Computed values

At the r2SCAN+U level, monoclinic NaCuAlF6 (C2/c) shows a net magnetic moment of 0.11 μB/atom.
According to DFT-r2SCAN, monoclinic La5Si2 (C2/c) has a net magnetic moment of 0.25 μB/atom.